r2SCAN+rVV10 run on GaN(10-10), clean surface, gain peak (mostly the rock of CH3 bonded to N; the 4th highest in wavenumber of 4 such) in the infrared difference spectrum (after less before, reacting groups only, field normal to the surface, 20 cm-1 line width) of the step Hf(NMe2)4 → Hf(NMe2)3* + NMe2*, 1.0 nm² cell (remark: not checked against measurements; the product may have lower forms) finished: IR intensity gain per cell, expressed as a single line of equal peak height = 1.3 km/mol